Compound  Space group  Case  Method  Remark  Result
trigonal WAlLaO6  P312, #149  -  mBEEF  -  formation energy -3.09 eV/atom
trigonal ordered Cd0.5Zn0.5S0.5Se0.5  P3m1, #156  biaxially strained by -2.4% in the (0001) plane, cell otherwise fixed  HSE06  without LO-TO splitting  highest zone-center phonon 347 cm-1
orthorhombic MnCa2O3  Immm, #71  same cell size and shape as Ca2CuO3  PBEsol  without LO-TO splitting  highest zone-center phonon 613 cm-1
orthorhombic PbSn2SiO8  Cmmm, #65  -  r2SCAN  -  volume 11.4 Å³/atom
monoclinic ordered ZnS0.6Te0.4  C2, #5  -  MACE-MPA-0 (machine-learned potential)  -  shear modulus (Hill average) 25.97 GPa; Young's modulus (Hill average) 67.31 GPa; highest zone-centre vibration of the computed cell 274.0 cm⁻¹; Poisson's ratio (Hill average) 0.296; longitudinal speed of sound in a polycrystal 4.330 km/s; transverse speed of sound in a polycrystal 2.332 km/s
ScGe  Cmcm  -0.8% biaxial strain in the (001) plane  PET-MAD-S 1.6 (machine-learned potential)  -  volume 18.9 Å³/atom
orthorhombic W2Ti  Cmme, #67  -  HSE03+SOC  -  density of states within about 0.2 eV of the Fermi level 0.824 states/eV per atom
NbVCl6  I4/mmm  -  PBEsol  not the ground state  magnetic moment 0.00 μB/atom
CdLa3O  Pm-3m  +1% uniaxial strain along [110]  PBEsol  without LO-TO splitting  highest zone-center phonon 362 cm-1
CaRe2O8  P-3m1  -  LDA+U  doubtful: it relaxed to a cell whose proportions differ from the given one's by over 8%  theoretical smallest direct gap 3.693 eV
orthorhombic CuYSSe  Cmm2, #35  -  r2SCAN+SOC  -  hole mass (harmonic mean over directions) 1.014 m_e
Cs2PdTe2  Immm  -  DD-r2SCANH  -  theoretical band gap 1.55 eV
orthorhombic GeSi4C  Imm2, #44  -  PBEsol  -  volume 16.9 Å³/atom
rhombohedral PbRb2Se2O8  R-3m, #166  -  r2SCAN  -  lattice constant a 5.783 Å; lattice constant c 21.98 Å; density 5.196 g/cm³; mean distance to the nearest neighbour 1.892 Å
TaAl  P-6m2  -  PBEsol  -  density of states within about 0.2 eV of the Fermi level 0.491 states/eV per atom; mean Fermi velocity 5.912 10⁵ m/s; shear modulus (Hill average) 96.41 GPa; Young's modulus (Hill average) 241.8 GPa; elastic constant C11 284.7 GPa; elastic constant C12 129.2 GPa
tetragonal BSi2Sb  I-42d, #122  -  PET-OMAD-S (machine-learned potential)  -  bulk modulus 94 GPa